bare m-HfO₂(001) surface, C atom (in C6H16NSi; bonded to 3 H and C; one of 4 alike) of reacted SiH3(NiPr2) (split into C6H16NSi (on Hf and O) and H (on Hf)), surface coverage 0.95 nm⁻² / HSE06 ΔSCF on r2SCAN+rVV10 geometries (remark: not checked against measurements; the surface is metastable, as it has a lower form; other products may be lower) / C 1s binding energy shift relative to C bonded to 3 H and C in gas-phase SiH₃(NiPr₂) -0.02 eV